DFT results

bare Ru(0001), reaction MoO2Cl2 → MoOCl2* + O* at a full inhibitor layer of pyridine (bound by pyridine → pyridine*; 2.5 per nm²), 1.57 nm² cell by optB88-vdW//r²SCAN+rVV10 (remark: not checked against measurements) → apparent activation energy relative to the separated reactants 0.00 eV, ΔE‡ (from the adsorbed state) 1.93 eV, ΔE‡ shift of the TS level by the inhibitor (inhibited − uninhibited, best site on each) 2.47 eV, reaction energy to the adsorbed products, relative to the separated reactants -0.96 eV
Hf (hafnium) in P63/mmc, deformation-type intrinsic stacking fault (I2) on (0001), ε_⊥ = −3% (tension positive), energies as enthalpies at the resulting constant normal stress by LDA on r²SCAN geometries (remark: not checked against measurements) → fault energy per unit area 364 mJ/m²
electron-induced dipolar dissociation of gaseous IrO2I2 into I⁻ and IrO2I⁺ by PBE0-D3(BJ)//ωB97X-D3(BJ) (remark: not checked against measurements) → thermodynamic threshold energy at 0 K 7.40 eV
Y3Ru in Pnma, r2SCAN structure, axes c < a < b by r²SCAN with spin–orbit coupling → average Fermi velocity 2.42 ×10⁵ m/s
oxygen vacancy near the a-HfO2/a-SiO2 interface, 1.2 Å into the amorphous HfO2 from interface 1, total charge +2, reaction: H in the O vacancy + H on a nearby anion → the vacancy + H2 by r²SCAN + transition-state theory with a kT/h prefactor (remark: one path at one site in one model; an end point may not be fully relaxed; may include a change elsewhere in the stack; not checked against measurements) → base-10 logarithm of the reverse rate constant (s⁻¹) including zero-point energy at 125 °C 2.8, base-10 logarithm of the reverse rate constant (s⁻¹) including zero-point energy at 400 °C 7.2
wurtzite GaN with Ca on 16.7% of the cation sites and Hf on 16.7% of the cation sites, stress-free, one quasi-random Ga32Ca8Hf8N48 cell, lowest unconstrained path found for polarization reversal in 48 formula units by r2SCAN (remark: not checked against measurements) → ferroelectric switching barrier 66.5 meV per formula unit
one In adatom on free-standing monolayer 1T-PtSe2 with one Pt vacancy, saddle-point geometry for through-sheet diffusion by r²SCAN+rVV10 → Δz from the sheet mid-plane (positive upward) -0.69 Å, net Bader charge of In 0.99 e, Hirshfeld spin moment of In 0.02 μB, total magnetic moment 1 μB, shortest In-Se distance 2.47 Å, shortest In-Pt distance 2.54 Å
a-Ga-Zn-O (cation ratio Ga:Zn = 1:2), Zn atom (bonded to 4 O; 2.32 Å from the defect) at interstitial H (charge -1; as H on metal; nearest metals Ga at 1.5 Å, Zn at 2.2 Å, Zn at 2.3 Å, Zn at 2.9 Å and Zn at 3.4 Å) by r2SCAN (remark: not checked against measurements; a learned potential made the glass; usually not the lowest form at this charge; without the cell's charged background, about 0.2 eV higher per unit of positive charge; with the core hole its sign may differ) → initial-state Zn 1s binding energy relative to the average for zinc in the defect-free film -0.47 eV, initial-state chemical shift of the Zn 1s XPS binding energy from the same atom's defect-free value -0.24 eV
AlH2(CH2CHCH2)(ads) → AlH2(ads) + CH2CHCH2(ads) on mixed-terminated (Al/Rh) RhAl(110) by harmonic transition-state theory on rev-vdW-DF2 (remark: this method missed its lab check on barriers) → log₁₀ of the forward rate constant k_f (s⁻¹) at 200 °C 7.6, log₁₀ of the forward rate constant k_f (s⁻¹) at 300 °C 8.1, log₁₀ of the forward rate constant k_f (s⁻¹) at 400 °C 8.5, log10(k_rev/s⁻¹) at 300 °C, per site at unit coverages 7.9, log10 of the reactive sticking probability at 300 °C 0.0
2H-aluminum nitride, C–vacancy defect pair (C_N–V_N), charge -1, spin 1/2, about Cs symmetry, nucleus: Al with 3 N at 1.89 to 1.91 Å, 3.07 Å from the atom with the most spin by r²SCAN on HSE06 geometries → quadrupole coupling constant C_Q(²⁷Al) 5.10 MHz, local spin population from Voronoi analysis 0.160 electrons
O-covered Mo(110) (0.50 ML, threefold sites, 2×1), surface Mo atom (bonded to O and 10 Mo, and to S of the adsorbate; 1.1 Å below the adsorbate-free surface's top heavy atom) beside intact adsorbed thiophene, adsorbate coverage of 0.89 per nm² by RPBE ΔSCF on r²SCAN+rVV10 geometries (remark: its lab check passed, but had no case like this) → Mo 3d5/2 binding energy (referenced to the Fermi level, calibrated to one measured line) 228.03 eV, Mo 3d5/2 binding energy shift relative to the substrate peak 0.13 eV
diamond cubic silicon, Al–C defect pair (Al_Si–C_i), charge 0, spin 1/2, about C2v symmetry, nucleus: Si with 1 C at 1.82 Å and 3 Si at 2.33 to 2.46 Å, 1.82 Å from the atom with the most spin, mean of 2 alike by DD-PBE0 on HSE06 geometries → local spin population from Voronoi analysis 0.017 electrons
a-In-Zn-O (cation ratio In:Zn = 5:1), O atom (bonded to 4 In; 3.99 Å from the defect) at interstitial H (charge +1; as a hydroxyl; nearest metals In at 2.6 Å, In at 2.7 Å, In at 2.9 Å, In at 3.0 Å and In at 3.2 Å) by r2SCAN (remark: such values missed their lab check; a learned potential made the glass) → ¹⁷O quadrupole coupling C_Q (eQV_zz/h) 2.45 MHz, quadrupole asymmetry parameter η 0.81
interstitial O near the interface of SiO2 on Si3N4, 2.9 Å into the amorphous Si3N4 from interface 1, bonded to 2 Si at charge +1, bonded to 2 Si at charge -2, Fermi level at the VBM of amorphous Si3N4, against O2 molecules by HISS (remark: one site in one model; includes a wider rearrangement of the stack; not converged with the cell's size; not checked against measurements) → E_f (q = -1) 0.12 eV
missing Ru atom in amorphous Ru46W28N26, average over sites by RPBE on r²SCAN geometries (remark: not checked against measurements; a learned potential made the glass; only 2 sites gave a value; sites were chosen for an easy hop of the host's atom) → E_form with bulk Ru as the reference 0.87 eV
the gas-phase dissociative electron attachment e⁻ + acac → CH3CCHC(O)CH3 + O⁻, parent molecule: the neutral radical of the acetylacetonato ligand by PBE0-D3(BJ)//ωB97X-D3(BJ) (remark: not checked against measurements) → thermodynamic threshold energy at 0 K 4.06 eV
α-cristobalite SiO2(101) surface with 4.9 single silanol groups per nm², band of the bend of OH bonded to Si (the 2nd highest in wavenumber of 3 such; one mode per cell) at the reacting site after the step O-H* + SiMe2(NMe2)2 → O-SiMe2(NMe2)* + HNMe2, in-plane cell area of 1.6 nm² by rev-vdW-DF2 (remark: such values missed their lab check in r2SCAN+rVV10; the product may have lower forms) → harmonic frequency 1042 cm⁻¹
interstitial N at the coincidence interface of B20 CoSi(001) with bcc Ta(110), one solute atom per 1.15 nm², matched at 6:15 surface cells, rotated by 1°, Ta strained by 2.7% and -3.2% by RPBE (remark: the same calculation in r2SCAN missed its lab check; an idealized interface, with no sites tried inside the Ta; the interface was relaxed in a higher electronic state; the host has moments that may be an artifact; the conductor would break within itself first) → effect of solute on work of separation, per solute atom, Rice-Wang (positive = cohesion-enhancing, negative = embrittling), CoSi-side fracture surface carrying the solute 2.10 eV
the second intermediate in the aqueous cleavage of the Si-O bond of Si(OH)3-OH by water, 3 further explicit waters, in pure water, associative path; at this point: adduct by ωB97M-V/SMD//B3LYP-D4 → WBI of the Si–O bond to the leaving group 0.61, net atomic charge of the silicon centre from intrinsic atomic orbitals 1.87 e, charge of the departing O atom in the intrinsic atomic orbital basis -0.86 e
Ta6S in P-1, r2SCAN structure, axes a < c < b by HSE06 + Boltzmann transport with a constant mean free path (remark: not checked against measurements) → orbital magnetoresistance with the field perpendicular to the current (three-axis average, field × mean free path = 100 T nm) 4.3 %, orbital magnetoresistance with the field perpendicular to the current (three-axis average, field × mean free path = 1000 T nm) 110 %, longitudinal orbital MR (three-axis average, field × mean free path = 100 T nm) 2.5 %, longitudinal orbital MR (three-axis average, field × mean free path = 1000 T nm) 43 %
Mn substituting for Al at the Σ5 (310)[001] symmetric tilt grain boundary in L12 Al3Sc, 0.95 solute atoms per nm² by LDA → Mn solute magnetic moment 1.88 μB
OH-terminated amorphous HfO2 (6.7 OH nm⁻²), reaction MoCl5 → MoCl4* + Cl* at a full inhibitor layer of ethanol (bound by EtOH + OH* → C2H5O* + H2O; 5.9 per nm²), less one molecule per cell,, A = 1.19 nm² per cell by optB88-vdW//r²SCAN+rVV10 (remark: not checked against measurements; its electronic state is in doubt; one patch of a glass that a learned potential made) → ΔE‡ (from the adsorbed state) 1.79 eV
GaAs (gallium arsenide) in F-43m, ordered alloy with C substituting for 1 of 8 As atoms, electrically neutral F-43m cell of Ga8As7C, tensile test along [111], fully relaxed apart from the imposed strain by r2SCAN → lateral strain in the [1-10] direction at 1% elongation -0.2 %, lateral strain in the [1-10] direction at 2.5% elongation -0.5 %, lateral strain in the [1-10] direction at 5% elongation -1.0 %, lateral strain in the [1-10] direction at 7.5% elongation -1.4 %, lateral strain in the [1-10] direction at 10% elongation -1.7 %, lateral strain in the [1-10] direction at 12.5% elongation -1.9 %
SiC in P63mc, Sb on Si's site at the triple Shockley stacking fault (5,3) on (0001), 4H polytype, Zhdanov numbers counted towards the Si face, charge +1 by r²SCAN (VASP) (remark: not checked against measurements; uncertain by about 0.01 eV from the potential step across the fault) → segregation energy (on the site nearest the fault plane, negative if bound, from the bulk's hexagonal site, from the side of the polar fault on which the guest's energy is lower) 0.187 eV, segregation energy (on the lowest site near the fault, negative if bound, from the bulk's hexagonal site, from the side of the polar fault on which the guest's energy is lower) 0.117 eV
the gas-phase oxidative addition Ru(C6H6) + HI → RuH(C6H6)I by ωB97X-D3(BJ) → Hirshfeld charge at the Ru center of the product 0.27 e
an isolated pair of neutral Te and Xe atoms, lowest electronic state found, positive if the Xe end is positive by scalar-relativistic r²SCAN → μ(R = 3.75 Å) 0.53 D
gas-phase dissociative ionization e⁻ + ReO2(OMe) → ReO2⁺ + OCH3 + 2 e⁻ by PBE0-D3(BJ)//ωB97X-D3(BJ) (remark: not checked against measurements; a ground state's spin is unsure) → thermodynamic threshold energy at 0 K 13.92 eV
the gas-phase dissociative electron attachment e⁻ + Mo(tBu)Cl5 → MoCl5 + tBu⁻ by B2GP-PLYP-D3(BJ)//ωB97X-D3(BJ) (remark: not checked against measurements; the neutral has a lower form) → thermodynamic threshold energy at 0 K 0.64 eV
Zn adatom on free-standing graphene with a 21.8° tilt grain boundary of pentagon-heptagon pairs by rev-vdW-DF2 on r²SCAN+rVV10 geometries (remark: not checked against measurements) → ΔE‡ for passage through the sheet, relative to the landing site 7.17 eV
H2O on clean Cu(110), not dissociated, surface concentration 0.93E14 cm-2 by rev-vdW-DF2 (remark: the same calculation in r2SCAN+rVV10 missed its lab check) → binding energy to the surface (negative if bound) -0.47 eV
decomposition of adsorbed Mo(NH3)F4 to adsorbed MoF4 and NH3 over the Mo/N-terminated (001) surface of β-Mo2N by RPBE//rev-vdW-DF2 (remark: the barrier may be too low, as DFT didn't follow the whole path) → E_a from the adsorbed reactant 1.00 eV
intermediate in the aqueous cleavage of the Si-C bond of Si(OH)3-CH2Cl (a cluster model of a low-k film, as made or after a plasma) by OH⁻, 3 further explicit waters, etchant at 1 mol/L, associative path; at this point: adduct by ωB97M-V/SMD//B3LYP-D4 → WBI of the Si–C bond to the leaving group 0.64, net atomic charge of the silicon centre from intrinsic atomic orbitals 1.77 e, charge of the departing C atom in the intrinsic atomic orbital basis -0.69 e